At the HSE06 hybrid DFT level, Hf3 O2 Te2 Zr1 (P3m1) (in the unit cell of Hf3ZrC2Te2) shows a calculated band gap of 0.00 eV. According to HSE12s, Co1 H4 K2 O10 Te2 (P-1) has a calculated band gap of 2.25 eV. According to HSE06 hybrid DFT, Ge3 S4 Zn1 (R-3m) has a calculated band gap of 0.39 eV. According to HSE06@PBE, In1 Na1 S2 (R-3m) has a calculated band gap of 2.77 eV. As measured, In1 Na1 S2 (R-3m) has a band gap of 2.3 eV. At the HSE06 hybrid DFT level, Pb6 S1 Se1 Te4 (Cm) (ε_biax = -3% in the (100) plane, all other strains zero) shows a calculated band gap of 0.71 eV. At the DFT (PBEsol) level, Sc6CoSe2 (P-62m) shows a calculated band gap of 0.00 eV. According to MGGAC, HfMo2CrN4 (P-6m2) (P-6m2 order with 14% unlike pairs) has a calculated band gap of 0.00 eV. At the B3PW91 level, Pb2 S1 Se5 Zn4 (P3m1) shows a calculated band gap of 1.46 eV. According to HSE06 hybrid DFT, Cd6 S2 Se1 Te3 (P3m1) (biaxial ε_∥ = -1.6%, (10-10) plane) has a calculated band gap of 0.86 eV. According to rVV10, C16H22O8 (P-1) has a calculated band gap of 2.62 eV. According to HSE06 hybrid DFT, InSbTe2 (C2/m) has a calculated band gap of 0.67 eV. According to DD-RSH-CAM, Li1 Na1 O4 W1 (I-4) (in the unit cell of NaLiCrO4) has a calculated band gap of 9.40 eV.